Computed values

## a-Al₂O₃ surface covered with fluorine at 7.2 atoms/nm², reaction HfCl4 → HfCl3* + Cl*, in-plane cell area 1.11 nm²
rev-vdW-DF2//r2SCAN+rVV10 results
remark: r2SCAN+rVV10 missed its lab check on barriers; an unconfirmed saddle; includes a rearrangement of the surface; one patch of a glass that a learned potential made; the slab has a lower form
activation barrier (from the adsorbed state): 0.18 eV

## Ni₂Si (space group Pnma, #62), platinum on the nickel site (PtNi), 4c Ni position, closest atom Si at 2.32 Å
DFT (PBEsol) results
remark: not checked against measurements
formation energy relative to that of Pt's most stable site (extreme Ni-rich limit, where a native defect costs no energy): 0.00 eV
formation energy relative to that of Pt's most stable site (extreme Si-rich limit, where a native defect costs no energy): 0.00 eV
formation energy relative to that of Pt's most stable site (chemical potentials midway between their two extremes): 0.00 eV

## an isolated pair of neutral Na and W atoms, lowest electronic state found, relative to the separate atoms
scalar-relativistic CCSD(T) results
remark: not checked against measurements; lacks spin-orbit coupling, which matters here; less sure, as one determinant describes the pair poorly
interaction energy (1.6 Å apart): 8.844 eV
interaction energy (1.8 Å apart): 3.971 eV
interaction energy (2 Å apart): 1.453 eV
interaction energy (2.2 Å apart): 0.082 eV
interaction energy (2.4 Å apart): -0.649 eV
interaction energy (2.6 Å apart): -1.000 eV

## m-ZrO₂ (1̄11) slab in vacuum (P21/c, 6 cation layers), unpassivated, 44 Å² cell containing 2 Al_Zr and 1 oxygen vacancy, dopants in the first cation layer at the surface
one-shot HSE06 on r2SCAN+rVV10 orbitals and geometries results
remark: the same calculation in r2SCAN+rVV10 missed its lab check; the doped film is only metastable with the dopants in the middle
segregation energy from the film's middle (negative if favorable): -0.561 eV per Al

## ordered Ge₀.₂₅Si₀.₇₅ (space group P4̄m2, #115), chromium on the silicon site (CrSi), chemically ordered alloy, 2g lattice site, coordination shell of 2 Si and 2 Ge with mean radius 2.38 Å
HSE06 hybrid DFT results
remark: this method missed its lab check on levels
emission width at 300 K (hole capture at charge -1): 0.22 eV

## Si-O bond breaking by OH⁻ in the water-solvated Si(CH₃)₂(OH)-OSiH₃ cluster model of a low-permittivity organosilicate, 3 additional explicit H₂O, etchant at 1 mol L⁻¹, associative reaction path
PBE0-D3(BJ)/SMD//B3LYP-D4 results
remark: this method missed its lab check; the change with temperature is unreliable
log10 of the Eyring rate per bond in s⁻¹ (80 °C, 1 mol/L of etchant): 1.7

## Co₂Al₅ (space group P6₃/mmc, #194)
RPBE//rev-vdW-DF2 results
formation energy: -0.4 eV per atom
lab value: formation enthalpy -70 kcal/mol (hexagonal)

## the gas-phase dissociative electron attachment e⁻ + AsFCl2 → AsFCl + Cl⁻
ωB97M-V//ωB97X-D3(BJ) results
remark: not checked against measurements
thermochemical threshold energy at 0 K: -0.28 eV

## non-crystalline SiO₂ with 4.1 surface OH groups per square nanometer, reaction O-H* + WF6 → O-WF5* + HF at a full inhibitor layer of bis(dimethylamino)dimethylsilane (bound by SiMe2(NMe2)2 + H* → SiC4H12N* + C2H7N; 2.1 per nm²), less one molecule per cell,, lateral cell area 1.45 nm², under 10 Pa of gas
transition-state theory on r2SCAN+rVV10 results
remark: not checked against measurements; one patch of a glass that a learned potential made; the reference layer relaxed to a lower form; the slab has a lower form; with estimated vibrations
Arrhenius activation energy of the reaction from the adsorbed state (400 °C): 0.78 eV
log10 of the prefactor of the reaction from the adsorbed state in s⁻¹ (400 °C): 11.2
log10 of the rate constant of the reaction from the adsorbed state in s⁻¹ (400 °C): 5.4
log10 of the reverse rate constant in s⁻¹ (400 °C): 11.0
log10 of the reaction probability per collision (400 °C): -7.8

## o-HfO₂ (Pca2₁, polar), pinned to the (001) surface mesh of the polar phase at -3% biaxial strain, own lowest-energy film orientation
HSE06 on r2SCAN+rVV10 geometries results
remark: not checked against measurements
highest filled level relative to the polar Pca21 film's (aligned at the anions): -0.11 eV
lowest empty level relative to the polar Pca21 film's (aligned at the anions): -0.12 eV

## the reaction SiH2Br* → SiH2* + Br* on Si-terminated NbSi2(10-12)
RPBE//rev-vdW-DF2 results
remark: no saddle, as the path falls straight to the products
energy of the proposed path's top above the adsorbed reactant: 0.24 eV

## a 5-layer stack of BN in Ab Bc Cb Bc Cb stacking, sites lettered from the bottom, anions in capitals
r2SCAN+rVV10 results
remark: not checked against measurements
interlayer binding energy (per interface): 21.40 meV/Å²
electrostatic potential step (vacuum above minus below): 120.2 mV
out-of-plane 2D polarization (positive upward): 1.064 pC/m